Simulation summary

- ZnI2(a) → ZnI(a) + I(a) on the Mo(110) facet: harmonic transition-state theory on optB88-vdW//rev-vdW-DF2 (remark: the same calculation in rev-vdW-DF2 missed its lab check on barriers; a bond is so stretched that an adsorbate may be little more than its pieces; the barrier may be far too high, as the path may not begin at the reactant's lowest pose; the path may not begin at the reactant's pose; no saddle, as the path falls straight to the products) 200 °C forward rate constant, log10(k/s⁻¹) 4.5, 300 °C forward rate constant, log10(k/s⁻¹) 5.8, 400 °C forward rate constant, log10(k/s⁻¹) 6.7, log10 of the site-normalized backward rate constant in s⁻¹ at unit coverages, 300 °C 2.3
- reaction Ru(dmbd)(CO)3* + O* → Ru(CO)3* + CH3C(CH2)C(CH2)(CH3)O* on Ru(0001) precovered with 7.5 O per nm², 1.59 nm² cell, dmbd: 2,3-dimethylbutadiene: harmonic transition-state theory on optB88-vdW//rev-vdW-DF2 (remark: the same calculation in rev-vdW-DF2 missed its lab check on clean surfaces' barriers; an adsorbed state may be short-lived; the barrier may be too high, as the path starts above the reactants' lowest state; only an estimate, as no saddle converged; may be too fast, as any rise to the separated fragments isn't counted) lg(kf/s⁻¹) at 200 °C, site-normalised, unit coverages -14.6, lg(kf/s⁻¹) at 300 °C, site-normalised, unit coverages -9.6, lg(kf/s⁻¹) at 400 °C, site-normalised, unit coverages -6.2
- the reaction Ir(cyclo[CH2CH2CHCHCH2CHCHCH])* → Ir* + cyclo[CH2CH2CHCHCH2CHCHCH]* on Al/Ir-terminated IrAl(110): harmonic transition-state theory on RPBE//rev-vdW-DF2 200 °C forward rate constant, log10(k/s⁻¹) -15.9, 300 °C forward rate constant, log10(k/s⁻¹) -10.7, 400 °C forward rate constant, log10(k/s⁻¹) -7.1, log10 of the site-normalized backward rate constant in s⁻¹ at unit coverages, 300 °C 5.0
- SiH2Cl2(ads) → SiH2Cl(ads) + Cl(ads) on NbSi2(10-12) (Si termination, I precoverage 5.2 nm⁻²), 1.53 nm² cell: harmonic transition-state theory on optB88-vdW//rev-vdW-DF2 (remark: the same calculation in rev-vdW-DF2 missed its lab check on clean surfaces' barriers; the surface itself rearranges) 200 °C forward rate constant, log10(k/s⁻¹) -1.1, 300 °C forward rate constant, log10(k/s⁻¹) 1.1, 400 °C forward rate constant, log10(k/s⁻¹) 2.6, log10 of the site-normalized backward rate constant in s⁻¹ at unit coverages, 300 °C -3.7, log10 of the reactive sticking probability at 300 °C, assuming no blocking by the layer -9.5